First-principles data

formula & symmetry & case & theory & remark & ionization energy [eV] \\
\hline
LaAlWO$_6$ & P312 & (11-20) surface, 10.1 Å thin film & r2SCAN & - & 7.26 \\
gadolinium vanadate & I4$_1$/amd & (100) surface, 7.2 Å thin film & PBEsol & - & 7.28 \\
MnPt2Se6 & - & P substituting for Se (next to 1 Mn and 2 Pt) in a sheet, 1 in 18 & HSE06 & doubtful & 5.82 \\
Mo$_5$S$_7$SeTe$_2$ & - & iodine substitutional on tellurium (site 2 of 2) in a sheet, x_I = 16.7% & HISS & doubtful & 5.30 \\
LiSrP & P-6m2 & (11-20) surface, 6.4 Å thin film & TASK & - & 2.81 \\
Ga2AlN2P & Imm2 & (100) surface, 8.5 Å film & PBEsol & - & 5.47 \\
chromium(III) oxychloride & - & ultrathin sheet & HSE06 & - & 7.66 \\
Al$_4$PAsSb$_2$ & Cm & (010) surface, 10.4 Å thin film & TASK & - & 5.44 \\